Simulation summary

compound	case	functional	remark	thermodynamic energy threshold E_thr at 0 K [eV]
reaction CF₃CH=CHCF₃(g) + e⁻ → CF₃CHCHCF₂⁺(g) + F⁻(g) + e⁻	parent molecule: (E)-1,1,1,4,4,4-hexafluoro-2-butene	CCSD(T)//ωB97X-D3(BJ)	not checked against measurements	9.79
gas-phase dissociative ionization e⁻ + PtMe2(cod) → PtMe2⁺ + cod + 2 e⁻	cod: 1,5-cyclooctadiene	ωB97M-V//ωB97X-D3(BJ)	not checked against measurements	10.84
the gas-phase dissociative ionization e⁻ + RuS → Ru + S⁺ + 2 e⁻	-	PBE0-D3(BJ)//ωB97X-D3(BJ)	not checked against measurements; an atom's spin-orbit lowering may be too small	14.41
gas-phase dissociative ionization e⁻ + Hf(MeCp)Me(OMe) → Hf(MeCp)(OMe) + CH3⁺ + 2 e⁻	-	ωB97M-V//ωB97X-D3(BJ)	not checked against measurements; spin-contaminated	12.78
the gas-phase dissociative electron attachment e⁻ + WClBr → WBr + Cl⁻	-	B2GP-PLYP-D3(BJ)//ωB97X-D3(BJ)	not checked against measurements; a ground state's spin is unsure	1.07
the gas-phase dissociative electron attachment e⁻ + Al(iBu)Cl2 → Al(iBu)Cl + Cl⁻	-	CCSD(T)//ωB97X-D3(BJ)	not checked against measurements	1.58
electron ionization of gaseous Si(GeH₃)F₃ with neutral loss of SiF₃ to leave GeH₃⁺ and 2 free electrons	-	B2GP-PLYP-D3(BJ)//ωB97X-D3(BJ)	not checked against measurements	11.30
gas-phase dissociative ionization e⁻ + Si(NMe2)3 → Si(NMe2)2⁺ + NMe2 + 2 e⁻	-	B2GP-PLYP-D3(BJ)//ωB97X-D3(BJ)	not checked against measurements	9.40
electron ionization of gaseous Zr(SiH₃)Cl₃ with neutral loss of ZrCl₃ to leave SiH₃⁺ and 2 free electrons	-	ωB97M-V//ωB97X-D3(BJ)	not checked against measurements	10.31
gas-phase reaction e + Sc(OH) → Sc⁺ + OH + 2e	-	CCSD(T)//ωB97X-D3(BJ)	not checked against measurements	11.67
gas-phase dissociative electron attachment e⁻ + InH(OMe) → InH + OCH3⁻	-	CCSD(T)//ωB97X-D3(BJ)	not checked against measurements	0.28
dissociative ionization of gaseous IrO₂(OH)₂ to IrO₂(OH)⁺ + OH + 2e⁻ by electron impact	-	PBE0-D3(BJ)//ωB97X-D3(BJ)	not checked against measurements	11.94
gas-phase ion-pair formation e⁻ + SiMe3(NCO) → SiMe2(NCO)⁺ + CH3⁻ + e⁻	-	r2SCAN-D4//ωB97X-D3(BJ)	not checked against measurements	10.39
electron-induced dipolar dissociation of gaseous WO₂(NH₂) into O⁻ and WO(NH₂)⁺	-	ωB97M-V//ωB97X-D3(BJ)	not checked against measurements; a ground state's spin is unsure	13.63
gas-phase dissociative ionization e⁻ + AlH(NMe3) → Al(NMe3)⁺ + H + 2 e⁻	-	PBE0-D3(BJ)//ωB97X-D3(BJ)	not checked against measurements	7.66
capture of a free electron by vapor-phase GaCl₂(PH₃) with dissociation to GaCl₂⁻ + PH₃	-	r2SCAN-D4//ωB97X-D3(BJ)	not checked against measurements	-2.43
gas-phase dissociative ionization e⁻ + W(NMe2) → W⁺ + NMe2 + 2 e⁻	-	B2GP-PLYP-D3(BJ)//ωB97X-D3(BJ)	not checked against measurements	11.29
gas-phase ion-pair formation e⁻ + Si(tBu)F2 → Si(tBu)F⁺ + F⁻ + e⁻	-	ωB97M-V//ωB97X-D3(BJ)	not checked against measurements	9.76
gas-phase dissociative ionization e⁻ + ZrCl2(OiPr) → ZrCl(OiPr) + Cl⁺ + 2 e⁻	-	B2GP-PLYP-D3(BJ)//ωB97X-D3(BJ)	not checked against measurements; a ground state's spin is unsure	18.31
dissociative electron attachment to gas-phase CH₃CHF₂ forming CH₃⁻ and CHF₂	parent molecule: 1,1-difluoroethane	CCSD(T)//ωB97X-D3(BJ)	not checked against measurements	4.06
gas-phase ion-pair formation e⁻ + Ge(OMe)4 → Ge(OMe)3⁻ + OCH3⁺ (rearranged) + e⁻	-	B2GP-PLYP-D3(BJ)//ωB97X-D3(BJ)	not checked against measurements	8.61
the gas-phase dissociative ionization e⁻ + ZrF → Zr + F⁺ + 2 e⁻	-	PBE0-D3(BJ)//ωB97X-D3(BJ)	not checked against measurements; a ground state's spin is unsure; an atom's spin-orbit lowering may be too small	23.71
dissociative electron attachment to gas-phase CF₃CO yielding F⁻ and CF₂CO	parent molecule: trifluoroacetyl radical	r2SCAN-D4//ωB97X-D3(BJ)	not checked against measurements	0.64
the gas-phase dissociative electron attachment e⁻ + VCl3(SH) → VCl3 + SH⁻	-	PBE0-D3(BJ)//ωB97X-D3(BJ)	not checked against measurements	0.05
gas-phase dissociative ionization e⁻ + Hguan → guan + H⁺ + 2 e⁻	parent molecule: N,N'-diisopropyl-N'',N''-dimethylguanidine, guan: the neutral radical of the N,N'-diisopropyl-2-dimethylamidoguanidinato ligand	ωB97M-V//ωB97X-D3(BJ)	-	17.58
dissociative ionization of gas-phase GaH(OH₂) by electron impact to give Ga(OH₂)⁺ + H + 2e⁻	-	PBE0-D3(BJ)//ωB97X-D3(BJ)	not checked against measurements	7.91
gas-phase ion-pair formation e⁻ + MoCl4(NCMe)2 → MoCl3(NCMe)2⁺ + Cl⁻ + e⁻	NCMe: acetonitrile	B2GP-PLYP-D3(BJ)//ωB97X-D3(BJ)	not checked against measurements	5.37
gas-phase dissociative electron attachment e⁻ + ScMe2(OH) → ScMe2 + OH⁻	-	r2SCAN-D4//ωB97X-D3(BJ)	not checked against measurements	3.75
the gas-phase dissociative electron attachment e⁻ + GeF2Br2 → GeFBr2 + F⁻	-	ωB97M-V//ωB97X-D3(BJ)	not checked against measurements	1.69
gas-phase dissociative electron attachment e⁻ + SiCl2(NMe3) → SiCl(NMe3)⁻ (as loosely held pieces) + Cl	-	r2SCAN-D4//ωB97X-D3(BJ)	not checked against measurements	4.04
electron-induced dipolar dissociation of gaseous MoF₅(SH) into F⁻ and MoF₄(SH)⁺	-	ωB97M-V//ωB97X-D3(BJ)	not checked against measurements	9.31
the gas-phase dissociative ionization e⁻ + SiF2ClI → SiF2Cl + I⁺ + 2 e⁻	-	ωB97M-V//ωB97X-D3(BJ)	not checked against measurements	13.61